Computed values

DFT (PBE) run on LaAlO3 [P3m1] finished: formation energy = -2.77 eV per atom; vs experimental value: La2Al2O6 (R-3c): formation enthalpy = -3588 kJ/mol (298 K)
DFT (r2SCAN) run on HfRuSi [F-43m] finished: formation energy = -0.44 eV per atom
rSCAN run on Ag2CuAl [P4/mmm] (remark: doubtful: it includes the strain energy of another functional's geometry) finished: formation energy = -0.01 eV per atom
DFT (PBEsol) run on InBPAs [Pmm2] finished: formation energy = 0.13 eV per atom
DFT (PBE) run on Cd2InPO2 [I4/mmm] (remark: doubtful: it includes the strain energy of another functional's geometry) finished: formation energy = -0.47 eV per atom
WC run on Mg2ZnO3 [Immm] finished: formation energy = -2.31 eV per atom
DFT (PBEsol) run on In3AlN3Sb [Pmm2] finished: formation energy = 0.00 eV per atom
DFT (r2SCAN) run on AuInF4 [Cmmm] (remark: doubtful: it includes the strain energy of another functional's geometry) finished: formation energy = -1.87 eV per atom
DFT (PBE) run on Sm3Mn4Sn4 [Immm] finished: formation energy = -0.29 eV per atom
DFT (PBEsol) run on SrPb2Si2 [P-3m1] finished: formation energy = -0.02 eV per atom
DFT-LDA run on PbCd2SeTe2 [Imm2] finished: formation energy = -0.25 eV per atom
PBEsol+D3(BJ) run on ordered GaSe0.5S0.5 [R3m] finished: formation energy = -0.64 eV per atom
vdW-DF-cx run on MnZrO2Br2 [Pmm2] finished: formation energy = -2.21 eV per atom
PET-OMAD-S (machine-learned potential) run on Nb2CN [Fd-3m] finished: formation energy = -0.97 eV per atom
DFT (PBEsol) run on Sn2LiAg3H4 [C2] finished: formation energy = 0.22 eV per atom
DFT (PBE) run on Rb4SnO4 [P-1] finished: formation energy = -1.48 eV per atom